First-principles data

MgGa$_{2}$Te$_{4}$ (R$\bar{3}$m) | rVV10 | lowest zone-centre optic mode frequency (negative when imaginary) 24.52 1/cm
Pd5Sn (C2/m) | PET-OMat-S (machine-learned potential) | lowest zone-centre optic mode frequency (negative when imaginary) 96.16 1/cm